| formula | space group | case | functional | result | measured |
|---|---|---|---|---|---|
| Co2SO6 | P42/mnm | - | PBE+U | computed lowest unoccupied minus highest occupied band energy on the Brillouin-zone sampling grid (can exceed the band gap, 0 if smaller than 0.1 eV) 0.66 eV | - |
| MgZn5O6 | Cm | -0.75% biaxial strain in the (001) plane | PBE | volume per atom 12.3 Å³/atom | - |
| Ag2S (silver sulfide) | Cmcm | starting from the P21/c structure | HSE06 | computed VBM–CBM gap 2.26 eV | Ag2S (P21/c): band gap = 1.14 eV |
| ordered Mg0.5Cd0.5S | R3m | +2% biaxial strain parallel to (0001), zero out-of-plane strain | PET-OMat-S (machine-learned potential) | E_strained − E_unstrained 7.472 meV per atom; mean in-plane stress σ∥ (positive = tensile) 2.327 GPa | - |